| compound | case | functional | remark | electron work function (EWF) with adsorbate [eV] |
|---|---|---|---|---|
| bare Ru(0001) slab | reacted SiI4 (split into Si (on Ru) and 4 × I (on Ru)), coverage 0.99 × 10¹⁴ cm⁻² | r2SCAN on r2SCAN+rVV10 geometries | other products may be lower | 4.25 |
| 0.25 ML O(fcc)/Ir(111)-(2×2) | intact adsorbed benzotriazole, coverage 0.98 × 10¹⁴ cm⁻² | r2SCAN on r2SCAN+rVV10 geometries | - | 4.22 |
| pristine (010) facet of Pnma NiSi (smallest lattice constant b) | intact adsorbed ZrCl4, coverage 0.89 × 10¹⁴ cm⁻² | r2SCAN on r2SCAN+rVV10 geometries | the thin slab distorts; the surface is metastable, as it has a lower form; a bond of the surface opens | 5.00 |
| clean TiN(100) | reacted SF6 (split into F2S (with no bond to the surface) and 4 × F (on Ti)), coverage 0.86 × 10¹⁴ cm⁻² | r2SCAN on r2SCAN+rVV10 geometries | other products may be lower | 5.13 |
| bare Mo(110) | intact adsorbed GaEt3, coverage 0.89 per nm² | r2SCAN on r2SCAN+rVV10 geometries | at best metastable, as a reacted form is lower | 3.82 |
| bare Rh(111) | intact adsorbed HCOOH, coverage 1.01 per nm² | r2SCAN on r2SCAN+rVV10 geometries | at best metastable, as a reacted form is lower | 4.50 |
| clean RuAl(110) | intact adsorbed CoCp(CO)2, coverage 1.00 × 10¹⁴ cm⁻² | r2SCAN on r2SCAN+rVV10 geometries | - | 4.23 |
| bare Cu(111) slab | intact adsorbed benzaldehyde, coverage 1.14 × 10¹⁴ cm⁻² | r2SCAN on r2SCAN+rVV10 geometries | - | 3.92 |